Calculated properties

ordered InSe0.875S0.125 [P3m1, #156], neutral vacant selenium site (VSe) (site 7 of 7), calculated in a cell of 48 atoms / r2SCAN+D3(BJ) / mean outward shift of the defect site's first shell of neighbours: -0.380 Å / largest shift of a host atom: 0.382 Å
sodium hexafluorogallate (Na3GaF6) [R-3, #148], neutral vacant sodium site (VNa) (site 1 of 2), calculated in a cell of 30 atoms / r2SCAN meta-GGA / mean outward shift of the defect site's first shell of neighbours: 0.131 Å / largest shift of a host atom: 1.263 Å
Pd3PtMg2 [Cmmm, #65], neutral platinum-on-magnesium antisite (PtMg), calculated in a cell of 36 atoms / r2SCAN meta-GGA / mean outward shift of the defect site's first shell of neighbours: -0.016 Å / largest shift of a host atom: 0.089 Å
PdLiH [P4/mmm, #123], neutral vacant lithium site (VLi), calculated in a cell of 48 atoms / r2SCAN meta-GGA / mean outward shift of the defect site's first shell of neighbours: -0.056 Å / largest shift of a host atom: 0.222 Å
Sr2Pd4SnSb3 [P-4m2], neutral Sb vacancy (5-fold site), 30-atom cell / r2SCAN meta-GGA / mean outward shift of the defect site's first shell of neighbours: 0.300 Å / largest shift of a host atom: 0.369 Å
Nb4TaZrN6 [P3m1, #156], neutral vacant niobium site (VNb) (site 2 of 4), calculated in a cell of 48 atoms / r2SCAN meta-GGA / mean outward shift of the defect site's first shell of neighbours: 0.045 Å / largest shift of a host atom: 0.089 Å
Sr4Zn3Si [Pmm2], neutral Zn vacancy (site 3 of 3), 32-atom cell / r2SCAN meta-GGA / mean outward shift of the defect site's first shell of neighbours: 0.117 Å / largest shift of a host atom: 0.119 Å
Ti8C4NO3 [R-3m, #166], neutral nitrogen-on-carbon antisite (NC) (site 2 of 2), calculated in a cell of 32 atoms / r2SCAN meta-GGA / mean outward shift of the defect site's first shell of neighbours: 0.009 Å / largest shift of a host atom: 0.033 Å
SnAg2GeTe4 [Fmm2, #42], neutral silver-on-germanium antisite (AgGe), calculated in a cell of 32 atoms / r2SCAN meta-GGA / mean outward shift of the defect site's first shell of neighbours: 0.252 Å / largest shift of a host atom: 0.437 Å
PtZr4Si [P4/mcc, #124], neutral platinum-on-zirconium antisite (PtZr), calculated in a cell of 24 atoms / r2SCAN meta-GGA / mean outward shift of the defect site's first shell of neighbours: -0.018 Å / largest shift of a host atom: 0.218 Å
Ru6YP4 [P-6m2, #187], neutral vacant phosphorus site (VP) (9-fold site), calculated in a cell of 33 atoms / r2SCAN meta-GGA / mean outward shift of the defect site's first shell of neighbours: -0.091 Å / largest shift of a host atom: 0.255 Å
Ag6TaNbS8 [P-4m2], neutral Nb-on-Ag antisite (site 2 of 3), 32-atom cell / r2SCAN meta-GGA / mean outward shift of the defect site's first shell of neighbours: -0.166 Å / largest shift of a host atom: 0.209 Å